DFT results

Compound & Method & Remark & Result \\
\hline
film of R$\bar{3}$m Bi$_2$Te$_2$Se(0001) on C2/m Ga$_4$GeO$_8$(20$\bar{1}$) & r²SCAN+rVV10 & - & work of separation 0.232 J/m²; shortest distance across 3.15 Å; interface dipole -0.371 eV \\
film of Pa$\bar{3}$ CuS$_2$(110) on Pnma YScO$_3$(001) & r²SCAN+rVV10 & this method failed a lab check: work of separation & work of separation 1.36 J/m² \\
film of P2$_1$/m ZrTe$_3$(101) on Fm$\bar{3}$m Cu(100), coincidence cell 4 & r²SCAN+rVV10 & - & work of separation 1.41 J/m²; shortest distance across 2.42 Å; contact potential 0.155 eV \\
film of P$\bar{4}$m2 InGaAs$_2$(100) [zincblende (110)] on P4$_2$/mnm MgF$_2$(110) & r²SCAN+rVV10 & - & work of separation 0.309 J/m²; shortest distance across 2.41 Å; interface dipole 0.0537 eV \\
film of P$\bar{3}$m1 La$_2$O$_3$(0001) on P6$_3$/m Ca$_5$P$_3$O$_{12}$F(11$\bar{2}$0) & r²SCAN+rVV10 & - & work of separation 0.930 J/m²; shortest distance across 2.17 Å; interface dipole 0.734 eV \\
R-3m Sb2Te2Se(0001) on Pm-3m LaAlO3(110) & r²SCAN+rVV10 & - & work of separation 0.375 J/m²; shortest distance across 3.20 Å; interface dipole -0.188 eV \\
film of C2/m Ga$_2$O$_3$(100) on P$\bar{3}$m1 ZrS$_2$(0001) & r²SCAN+rVV10 & - & work of separation 0.396 J/m²; shortest distance across 2.86 Å; interface dipole 0.494 eV \\
Fd-3m YPt2(110) on Pnma YAlO3(001) & r²SCAN+rVV10 & this method failed a lab check: work of separation & work of separation 2.05 J/m² \\
film of P$\bar{3}$m1 Co$_2$AlSi$_2$(11$\bar{2}$0) on P6/mmm TaB$_2$(0001) & r²SCAN+rVV10 & - & work of separation 4.50 J/m²; shortest distance across 2.43 Å; contact potential 0.106 eV \\
film of R$\bar{3}$m MgCN$_2$(11$\bar{2}$0) on P$\bar{1}$ CaGe$_2$O$_5$(10$\bar{1}$), coincidence cell 2 & r²SCAN+rVV10 & - & work of separation 1.18 J/m²; shortest distance across 1.99 Å; interface dipole 0.281 eV \\
film of Pnnm FeSe$_2$(010) on Fm$\bar{3}$m Cs$_2$PbCl$_6$(100) & r²SCAN+rVV10 & - & work of separation 0.232 J/m²; shortest distance across 2.31 Å; interface dipole 0.301 eV \\
Ni(111)/Sb$_2$O$_3$(100) stack & r²SCAN+rVV10 & this method failed a lab check: a work of adhesion's change between two substrates & work of separation 0.780 J/m²; work of adhesion (at most twice the metal's surface energy) 0.779 J/m²; contact angle 133 degrees \\
film of R$\bar{3}$m NaLuS$_2$(0001) on Pnma YF$_3$(101) & r²SCAN+rVV10 & - & work of separation 0.476 J/m²; shortest distance across 2.28 Å; interface dipole -1.17 eV \\
film of I4/mcm Zr$_2$Ni(101) on Fm$\bar{3}$m Cu(100), coincidence cell 3 & r²SCAN+rVV10 & - & work of separation 3.49 J/m²; shortest distance across 2.38 Å; contact potential -0.962 eV \\
film of P6/mmm LaCu$_2$(10$\bar{1}$1) on Pnma NiSi(011) & r²SCAN+rVV10 & - & work of separation 3.15 J/m²; shortest distance across 2.31 Å; contact potential -1.91 eV \\
film of I4$_1$/amd TiO$_2$(112) on Fm$\bar{3}$m SrTe(100) & r²SCAN+rVV10 & - & work of separation 0.464 J/m²; shortest distance across 2.39 Å; interface dipole 1.02 eV \\
film of R$\bar{3}$m Bi$_2$Se$_3$(0001) on R$\bar{3}$m NaYS$_2$(0001) & r²SCAN+rVV10 & - & work of separation 0.338 J/m²; shortest distance across 3.11 Å; interface dipole 0.925 eV \\
film of P4/mbm YB$_4$(100) on Fddd RuGa$_2$(001) & r²SCAN+rVV10 & this method failed a lab check: work of separation & work of separation 2.53 J/m² \\
film of P2/c InNbO$_4$(11$\bar{1}$) on C2/c Rb$_2$PaF$_7$(001) & r²SCAN+rVV10 & - & work of separation 1.08 J/m²; shortest distance across 2.10 Å; interface dipole 0.928 eV \\
film of P2$_1$/m PbTi$_3$O$_7$(100) on R$\bar{3}$c LaAlO$_3$(10$\bar{1}$4) & r²SCAN+rVV10 & - & work of separation 1.31 J/m²; shortest distance across 1.87 Å; interface dipole -1.04 eV \\
film of Fm$\bar{3}$m YB$_{12}$(100) on Fm$\bar{3}$m Ca(100) & r²SCAN+rVV10 & - & work of separation 2.40 J/m²; shortest distance across 2.41 Å; contact potential 2.29 eV \\
film of Im$\bar{3}$m Nb(110) on I$\bar{4}$ ZnAl$_2$Se$_4$(100) & r²SCAN+rVV10 & this method failed a lab check: work of separation & work of separation 1.88 J/m² \\
Im-3m Na(110) on P-6m2 NbN(10-10), fit 3 & r²SCAN+rVV10 & - & work of separation 1.42 J/m²; shortest distance across 2.36 Å; contact potential -2.72 eV \\
P63/mmc Ti2AlC(0001) on P4/mmm TlAlF4(001) & r²SCAN+rVV10 & this method failed a lab check: work of separation & work of separation 0.520 J/m² \\